amorphous Na2Si2O5 network, reaction Na-O + H2O → Na-OH + H-O of one molecule with one Na-O bond, at one 2.2 Å bond picked as typical, with the attacked Na bonded to 6 O, and the leaving O to 1 Si and 3 Na at angles of 93°, 103° and 124° to the bond, before the molecule comes by r2SCAN+rVV10 (remark: a learned potential made the glass) => Bader effective charge of the Na being attacked 0.87 e, net Bader charge on the departing O -1.62 e
polar Pca2₁ phase of HfO2 with 6.25 cat.% La and compensating vacancies on 1.56% of O sites, unstressed, disorder represented by a single Hf30La2O63 quasirandom cell by HSE06 on r2SCAN+rVV10 geometries (remark: not checked against measurements) => computed energy gap (counting any defect levels) 5.05 eV
4H-SiC (P63mc) with a substitutional Ge concentration of 1.3×10²¹/cm³ (2.78% of Si lattice sites), periodic supercell, dopant charge state q = 0, h site next to 4 C, undoped r2SCAN cell parameters, site point group 3m, SOC not included by TASK on r2SCAN geometries (remark: not checked against measurements; another form is close in energy, and other methods may prefer it) => number of free charge carriers in the host bands per impurity atom 0.00
monoclinic HfO2 in P21/c, Ru on the Hf site, charge -1, spin 1/2, about C1 symmetry, nucleus: Ru with 6 O at 1.99 to 2.23 Å, part of the defect and with the most spin by DD-PBE0 on HSE06 geometries (remark: not checked against measurements; the sign means little, as η is near 1) => ¹⁰¹Ru quadrupole coupling constant CQ 140 MHz
the reaction SiBr2Cl* → SiBr2* + Cl* on Si-terminated ZrSi2(021) (axes c < a < b) by optB88-vdW//rev-vdW-DF2 (remark: the same calculation in rev-vdW-DF2 missed its lab check; the saddle has no imaginary mode on a rigid slab; the surface itself rearranges) => activation energy (Ea) relative to the adsorbed reactant state 0.55 eV
the reaction NbI2* + H* → NbI* + HI* on Si-terminated NbSi2(10-12) by optB88-vdW//rev-vdW-DF2 (remark: the same calculation in rev-vdW-DF2 missed its lab check; the surface itself rearranges; a lower path, on which other bonds change too, may exist) => reaction barrier referenced to the separately adsorbed reactants 2.36 eV
splitting of Si(CH3)2(OH)–OSi(OH)3 (a cluster mimicking low-k organosilica) at the Si–O bond by HF2⁻ under aqueous conditions, explicit solvation by 3 extra waters, 1 molar etchant, direct channel, not via an adduct by r2SCAN-D4/SMD//B3LYP-D4 (remark: this method missed its lab check) => ΔG(separated reactants → reactant complex) at 25 °C -9.6 kJ mol⁻¹, Gibbs free energy of the transition state (Si–F formation, Si–O cleavage and H transfer) relative to the separated reactants at 25 °C 77.6 kJ mol⁻¹, ΔG of the product complex vs. separated reactants (25 °C) -4.9 kJ mol⁻¹
S substituting for N at the 180° domain wall on (11-20) in wurtzite AlN, armchair IDB, q = +1, 1 defect per 107 Å² of wall, rigid planar wall motion by r2SCAN on r2SCAN+rVV10 geometries (remark: not checked against measurements; uncorrected for its images' field, which can attract the wall) => energy barrier for the DW to step through the point defect, easy direction of motion 2.032 eV, Ea for the wall step through the defect, harder direction 2.032 eV, overall migration barrier of the domain wall past the defect in the easier direction 2.350 eV, overall activation energy for the domain wall to cross the defect, harder direction 2.350 eV
reaction CNH* → NH* + C* on N-terminated ε-TaN(10-11) by RPBE//rev-vdW-DF2 (remark: not checked against measurements) => reaction energy at infinite separation of the adsorbed species -0.64 eV
solid Mo(C16H20)(Me)2 (C16H20 has SMILES CC(C)(c1ccc[cH-]1)C(C)(C)c1ccc[cH-]1), molecular crystal, space group P21/c, Z = 4 in the primitive cell, hypothetical structure based on the W analogue by PBE0-D4//rev-vdW-DF2 (remark: the same calculation in rev-vdW-DF2 missed its lab check on differences between like compounds) => energy of sublimation in the static-lattice approximation 100.2 kJ mol⁻¹, heat of sublimation at 298 K (approximated as static energy − 2RT) 95.2 kJ mol⁻¹, van der Waals (D4) contribution to the static-lattice sublimation energy 112.4 kJ mol⁻¹
bare Cu(100), ordered monolayer of the carboxylic acid C3H6O2 (R-COOH → RCOO* + ½ H2, R = ethyl), 4.51 molecules per nm², 2 per cell by rev-vdW-DF2 (remark: this kind of calculation missed its lab check) => ML thickness (top atom of uncoated substrate to top atom of film, leaving out H) 4.1 angstrom
low-density amorphous structure of InGaZnO4 at 5.24 grams per cubic centimetre, Zn atom (bonded to 5 O at 1.99 to 2.19 Å) (the higher in coupling of 2 such), pristine structure from quench run 5 by HSE06 on r2SCAN geometries (remark: such values missed their lab check; a learned potential made the glass) => ⁶⁷Zn quadrupole coupling constant (C_Q) 19.7 MHz
ZrO2 (polar orthorhombic, No. 29) doped with Gd on 6.25% of cation sites and F on 3.12% of anion sites, unstressed, disorder represented by a single Zr30Gd2O62F2 quasirandom cell by r2SCAN+rVV10 => volume per cation site 34.42 Å^3, ⟨δ_polar⟩ of the anions from fluorite sites 0.279 angstrom
amorphous 2:2:1 indium-gallium-zinc oxide, Ga atom (bonded to 4 O; 2.51 Å from the defect) at interstitial H (charge -1; as H on metal; nearest metals Ga at 1.5 Å, Ga at 2.5 Å, In at 2.6 Å, In at 3.0 Å and In at 3.1 Å) by HSE06 on r2SCAN geometries (remark: such values missed their lab check; a learned potential made the glass; usually not the lowest form at this charge; includes a lasting rearrangement of the glass; the sign means little, as η is near 1) => ⁷¹Ga NMR quadrupolar coupling parameter C_Q 15.8 MHz
diamond cubic Si, interstitial Al atom, charge +2, spin 1/2, about Td symmetry, nucleus: Si with 4 Si at 2.35 to 2.36 Å, 4.73 Å from the atom with the most spin, mean of 4 alike by PBEsol on HSE06 geometries (remark: another electronic state than HSE06's; not a gapped ground state in this method) => integrated spin magnetization in the atom's Voronoi volume 0.004 electrons
gas-phase dipolar dissociation InCl2(NSi2H6) + e⁻ → InCl2⁻ + NSi2H6⁺ (rearranged) + e⁻ by r2SCAN-D4//ωB97X-D3(BJ) (remark: not checked against measurements) => thermochemical onset at 0 K 5.74 eV
oxygen-deficient Al-doped rutile TiO2 (2 Ti-site Al and 1 O vacancy in 8 f.u.), lowest arrangement found, (101) film at 0% biaxial strain, space group Cm, the ideal rutile cell's axes by PBEsol on r2SCAN+rVV10 geometries (remark: this method missed its lab check) => optical dielectric constant along the a axis 5.57, high-frequency dielectric constant along b 5.58, ε∞ along c 6.51
H-terminated Ge(001)-(2×1), neutral Sn atom on Ge's site, cell cross-section 1.28 nm² parallel to the surface by r2SCAN+rVV10 => mean bond length ⟨d(Sn–host)⟩ for Sn at a site in the 6th atomic layer 2.58 angstrom, mean length of the Sn atom's bonds to the host (in the ninth atomic layer) 2.58 Å
Mn substituting for Al at the Σ3 (111)[1-10] symmetric tilt grain boundary in CsCl-type NiAl, 7.04 solute atoms per nm² by GGA-PBEsol => moment on the Mn solute atom 3.40 Bohr magnetons
HfO2 in the polar orthorhombic phase (space group Pca2_1, No. 29) with uncompensated V_O on 4.69% of O sites, σ = 0, Hf32O61 supercell by r2SCAN+rVV10 => ECN of Hf 6.4, average bond length of Hf 2.127 angstrom, ECN of O 3.4, average bond length of O 2.126 angstrom
polar orthorhombic (Pca21) ZrO2 with Y on 12.5% of the cation sites and Ta on 12.5% of the cation sites, stress-free, one quasi-random Zr24Y4Ta4O64 cell by GGA-PBEsol (remark: not checked against measurements) => average high-frequency dielectric constant ε∞ 5.48
OsAl in Pm-3m, interstitial Cl by GGA-PBEsol (remark: not checked against measurements; may not be converged with the cell's size) => formation energy relative to the most stable Cl site in the extreme Os-rich limit, where a native defect has zero formation energy 2.40 eV, formation energy relative to the most stable Cl site in the extreme Al-rich limit, where a native defect has zero formation energy 3.15 eV, E_f − E_f,min for Cl sites at mid-range chemical potentials 2.61 eV
GaAl7N8 in Cm, interstitial Cl, an ordered alloy, with the pure elements as reservoirs by HSE (remark: a lower state may be missing; not checked against measurements) => E_form (EF at midgap) 6.81 eV, thermodynamically stable charge state at EF = E_VBM + Eg/2 1 e, defect formation energy of the +1 charge state for EF at the valence band edge 4.20 eV, defect formation energy of the -1 charge state for EF at the valence band edge 10.57 eV
gaseous Ni(mmp)2, mmp: 1-methoxy-2-methyl-2-propoxo by PBE0-D3(BJ) => broken-symmetry singlet–triplet energy difference, E(BS singlet) − E(triplet) 24.9 kJ mol⁻¹
a single Ir adatom at an A step (with a square microfacet) of Ru(0001) by r2SCAN+rVV10 (remark: the slab's magnetism may be an artefact) => adsorption energy difference between the foot of the step and the terrace (step minus terrace, negative if the step is favored) -1.296 eV
gas-phase dissociative electron attachment e⁻ + Si(O)Me2 → Si(O)Me + CH3⁻ by PBE0-D3(BJ)//ωB97X-D3(BJ) (remark: not checked against measurements) => thermochemical onset at 0 K 3.61 eV
near-interface Si dangling bond with three Si back-bonds at Al2O3/Si(001), 0.5 Å into the Si from interface 2, the lower (001) face of Si against Al2O3, total charge 0, reaction: Si• + HF → Si-F + H by LC-ωPBE (remark: one path at one site in one model; the released atom ends up bonded, not free; an end point may not be fully relaxed; the path dips below its start; not checked against measurements) => energy change from the isolated neutral dangling bond and gaseous HF to the initial state -0.24 eV
Ru(CO)3(g) dissociating to Ru(CO)2(g) and CO(g) by B2GP-PLYP-D3(BJ)//ωB97X-D3(BJ) (remark: not checked against measurements) => BDE at 0 K 1.74 eV
wurtzite ZnO in P63mc, Na on Zn's site by DD-RSH-CAM (remark: not converged with the cell's size; a lower state may be missing; the host's gap may be too wide; this method missed its lab check) => ε(0/+1) − Ev 0.32 eV, Ec − ε(0/+1) 3.62 eV, ε(-1/0) − Ev 1.47 eV, Ec − ε(-1/0) 2.47 eV [measured: ZnO (P63mc): defect level above the valence band 600 meV (for Na, deep acceptor, Zn site), defect level above the valence band 300 meV (for Na, shallow acceptor, approximate)]
rutile SnO2 in P42/mnm, Ga–Sb defect pair (Ga_Sn–Sb_Sn), charge 0, atom: Ga with 6 O at 1.99 to 2.08 Å, part of the defect by HSE06 ΔSCF on r2SCAN geometries (remark: such values missed their lab check, which had only other elements) => Ga 2p core-level shift with respect to Ga_Sn in the -1 charge state 0.55 eV
amorphous 4:2:3 indium-gallium-zinc oxide, Zn atom (bonded to 4 O at 1.92 to 2.11 Å), pristine structure from quench run 4 by r²SCAN (remark: such values missed their lab check; a learned potential made the glass) => ⁶⁷Zn quadrupole coupling constant (C_Q) -25.0 MHz, electric-field-gradient (EFG) asymmetry η 0.61
gas-phase oxidative addition Rh(MeCp) + NH3 → RhH(MeCp)(NH2) by PW6B95-D3(BJ)//ωB97X-D3(BJ) (remark: the same calculation in ωB97M-V missed its lab check on activation energies) => Δ‡H at 298 K (triplet PES, referenced to separated reactants) 16.9 kJ mol⁻¹